Simulation summary

At the r²SCAN ΔSCF on r²SCAN+rVV10 geometries level, a C atom (in C2H4Al; bonded to 2 H, C and Al; one of 2 alike) of the adsorbed product of the step O-AlEt2* → O-Al(CH2CH2)* + C2H6 (earlier: AlEt3 monomer binds at O-H and loses Et as C2H6) on silanol-terminated SiO$_{2}$ (α-cristobalite, (101) face) with 4.9 single ≡Si–OH sites per nm² (areal coverage of 0.61 per square nanometer) (remark: not checked against measurements; the product may have lower forms) shows a core-level C 1s binding-energy shift (relative to C bonded to 2 H, C and Al in gaseous AlEt3) of -0.97 eV, an initial-state part of the C 1s shift (relative to C bonded to 2 H, C and Al in gaseous AlEt3) of -0.17 eV and a final-state (screening) part of the C 1s shift (relative to C bonded to 2 H, C and Al in gaseous AlEt3) of -0.80 eV.